Simulation summary

Ru_Al in zinc-blende aluminium arsenide (charge state +1) was studied in DFT-PBEsol, where its distance between Ru and its 4 nearest As neighbours equals 2.37 Å and its stretching force constant between ruthenium and each of its 4 nearest arsenic atoms equals 9.2 eV/Å².

Within DFT-HSE06, Ru_Ga in zinc-blende gallium(III) arsenide (charge state +1) (remark: from a small supercell, whose images affect the defect strongly) is found to have a distance between Ru and its 4 nearest As neighbours of 2.37 Å and a stretching force constant between ruthenium and each of its 4 nearest arsenic atoms of 9.3 eV/Å².